Computed values

| formula | symmetry | functional | DOS within ~0.2 eV of E$_{F}$ [states/eV per atom] | average v$_{F}$ [10⁵ m/s] |
|---|---|---|---|---|
| NiPdV | P$\bar{6}$m2 | HSE06 | 0.561 | 5.354 |